Calculated properties

Task: estimate the PBEsol, with the gap widened to HSE06's result for zinc monoxide (carriers: electrons).
Answer: optical dielectric constant ε∞ with the gap opened to match HSE06 4.1 and static permittivity εs (HSE06-corrected band gap) 9.3